Simulation summary

Within VASP (PBEsol), the 4H polytype of SiC containing 10^17.8 Al dopant atoms/cm³ after growth at 2100 °C with anion share 1 (remark: in holes, at the solubility limit) is found to have a log10 of the doping limit per cm³ of 20.62. Within VASP (PBEsol), a crystal of ZnTe grown at anion share 0.98 and a temperature of 1000 °C, with lithium doping of 10^20.7 per cm³ (remark: in holes, at the solubility limit) is found to have a log10 of the doping limit per cm³ of 20.45. beryllium-doped GaAs containing 6 mol% GaSb, with a dopant concentration of 10^19.28 cm⁻³, grown at 550 °C and anion share 0.7 was studied in our DFT code (r2SCAN) (remark: in holes, at the solubility limit), where its log10 of the doping limit per cm³ equals 20.24. Within VASP (PBEsol with hybrid band edges), the 4H polytype of SiC containing 10^20.5 Al atoms/cm³ and 10^17.2 Sn atoms/cm³ as dopants after growth at 1950 °C in a 10^−1 bar hydrogen ambient with anion share 0.4 (remark: hydrogen from H2 or its compound with the anion, whichever gives it the lower chemical potential; in holes, at the solubility limit) is found to have a log10 of the doping limit per cm³ of 17.09. CuScO2, doped with 10^19.85 cm⁻³ Mg, grown at 1100 °C with anion share 0 and copper share 0 was studied in VASP (PBEsol with hybrid band edges) (remark: in holes, at the solubility limit), where its log10 of the doping limit per cm³ equals 19.14. Within HSE (33% exact exchange) defect energies in mass action, arsenic-doped ZnSe containing 11 mol% ZnTe, with a dopant concentration of 10^17.3 cm⁻³, grown at 800 °C and anion share 0.5 (remark: in holes, at the solubility limit) is found to have a log10 of the doping limit per cm³ of 12.71. Within HSE (33% exact exchange) defect energies in mass action, SnSe, doped with 10^18.9 cm⁻³ Na, grown at 570 °C with anion share 1 (remark: in holes, at the solubility limit) is found to have a log10 of the doping limit per cm³ of 19.83. Within our DFT code (r2SCAN), WS2, doped with 10^20.6 cm⁻³ Ta, grown at 1000 °C with anion share 0.75 and 10^−3.5 bar of hydrogen, annealed at 425 °C (remark: hydrogen from H2 or its compound with the anion, whichever gives it the lower chemical potential; in holes, at the solubility limit) is found to have a log10 of the doping limit per cm³ of 20.76. a crystal of GaAs grown at anion share 1 and a temperature of 850 °C, with beryllium doping of 10^17.8 per cm³ was studied in our DFT code (r2SCAN) (remark: in holes, at the solubility limit), where its log10 of the doping limit per cm³ equals 20.10. Within HSE06 (33% exact exchange in cubic BN) defect energies in mass action, BP incorporating 40% BAs and 10^16.8 germanium atoms per cm³, grown at 850 °C with anion share 0 under a hydrogen pressure of 10^−3 bar and subsequently heat-treated at 575 °C (remark: in holes, at the solubility limit) is found to have a log10 of the doping limit per cm³ of 17.15. Within VASP (PBEsol with hybrid band edges), lithium-doped SnS with a dopant concentration of 10^19 cm⁻³, annealed at 275 °C after growth at 450 °C, an anion share of 1 and a hydrogen partial pressure of 10^−2.5 bar (remark: hydrogen from H2 or its compound with the anion, whichever gives it the lower chemical potential; in holes, at the solubility limit) is found to have a log10 of the doping limit per cm³ of 19.88. Si_(1−x)Ge_x (x = 23%) doped with 10^19 cm⁻³ Zn and grown at 700 °C was studied in our DFT code (r2SCAN) (remark: in holes, at the solubility limit), where its log10 of the doping limit per cm³ equals 15.38. aluminum-doped 4H-SiC with a doping concentration of 10^19.3 cm⁻³, grown at 2175 °C, an anion share of 1 and a hydrogen pressure of 10^−1 bar was studied in our DFT code (r2SCAN) (remark: hydrogen from H2 or its compound with the anion, whichever gives it the lower chemical potential; in holes, at the solubility limit), where its log10 of the doping limit per cm³ equals 20.63. Within our DFT code (r2SCAN), zinc-doped GaAs with a dopant concentration of 10^18.3 cm⁻³, annealed at 475 °C after growth at 550 °C, an anion share of 0.6 and a hydrogen partial pressure of 10^−1 bar (remark: in holes, at the solubility limit) is found to have a log10 of the doping limit per cm³ of 20.34. Within our DFT code (r2SCAN), CuAlO2 with 50% CuGaO2, doped with 10^20.14 cm⁻³ Mg, grown at 950 °C with anion share 0.7 and copper share 1 and 10^−2 bar of hydrogen, annealed at 600 °C (remark: hydrogen from H2 or its compound with the anion, whichever gives it the lower chemical potential; in holes, at the solubility limit) is found to have a log10 of the doping limit per cm³ of 20.99. carbon-doped GaP with a dopant concentration of 10^18.1 cm⁻³, annealed at 500 °C after growth at 1000 °C, an anion share of 0.2 and a hydrogen pressure of 10^−2 bar was studied in our DFT code (r2SCAN) (remark: in holes, at the solubility limit), where its log10 of the doping limit per cm³ equals 16.14.